{"formula": "orthorhombic ZnCaBr4", "sg": "Cmcm", "xc": "r2SCAN+rVV10", "electron effective mass mn* (density of states) [m_0]": 0.51, "conduction band effective density of states Nc at 300 K [per cm³]": 9.1e+18, "energy difference between the first and second conduction bands [eV]": 0.64, "effective mass (holes) [m_0]": 1.5, "mh* (DOS) [m_0]": 3.2, "VB effective density of states at 300 K [per cm³]": 1.4e+20}
{"formula": "monoclinic Th2CeBa3As6", "sg": "C2/m", "xc": "r2SCAN+rVV10", "formation energy from the elements [eV atom⁻¹]": -1.55}